First-principles data

compound, case, method, remark, "C 1s BE (vs. E_vac of the adsorbate-free surface, one-point calibration to experiment) [eV]"
amorphous InGaZnO4 with 6.9 OH per nm², "C atom (in C8H20N2OTa; bonded to 2 H, N and C; one of 2 alike) of the adsorbed product of the step O-Ta(NtBu)(NEt2)2* + H2O → O-Ta(NtBu)(NEt2)(OH)* + HNEt2 (earlier: Ta(NtBu)(NEt2)3 binds at O-H and loses NEt2 as HNEt2), coverage 0.86 per nm²", PBEsol ΔSCF on r²SCAN+rVV10 geometries, "its lab check passed, but had no case like this; one small patch, and a learned potential made the glass; the surface is metastable, as it has a lower form; the product may have lower forms", 289.72